| compound | system | functional | remark | base-10 logarithm of the relative uptake rate on bare silicon versus HfO2 at 400 °C | base-10 logarithm of the relative uptake rate on bare silicon versus HfO2 at 500 °C |
|---|---|---|---|---|---|
| bare Si(100), with buckled dimers (p(2×2)) versus amorphous HfO2 with 6.7 OH per nm² | initial uptake of SiH4 with no inhibitor, precursor at 10 Pa | transition-state theory on optB88-vdW//r2SCAN+rVV10 (no better than guessing on published processes) | r2SCAN+rVV10 missed its lab check on sticking probabilities; first steps on ideal surfaces, not a film's selectivity; one patch of a glass that a learned potential made; this approach missed its lab check on selectivity | 3.6 | 3.1 |